Computed values

[DFT-r2SCAN] polar orthorhombic (Pca21) Hf0.5Zr0.5O2 with Gd on 12.5% of the cation sites and compensating vacancies on 3.12% of the O sites, (111) film at 0% biaxial strain, one quasi-random Hf14Zr14Gd4O62 cell (remark: not checked against measurements; 4f levels left out): calculated bandgap energy (counting any defect levels) = 4.18 eV
[DFT-r2SCAN] Al-doped tetragonal (P42/nmc) ZrO2 with Al on 6.25% of cation sites and compensating vacancies on 1.56% of O sites, coherent with the (111) plane of the polar phase at +1% biaxial strain, in its own most stable orientation, one SQS supercell (Zr30Al2O63) (remark: not checked against measurements): calculated bandgap energy (counting any defect levels) = 4.38 eV
[DD-PBE0 on r2SCAN+rVV10 geometries] Ba3Hf2O7 (Ruddlesden-Popper), (001) layer biaxially strained by 0%, I4/mmm space group (remark: not checked against measurements): calculated bandgap energy = 5.66 eV
[HSE06 on r2SCAN+rVV10 geometries] AlN (wurtzite), La content 33.3% of cation sites, cell and ions relaxed to zero stress, single Al32La16N48 SQS cell (remark: this method missed its lab check): calculated bandgap energy (counting any defect levels) = 2.90 eV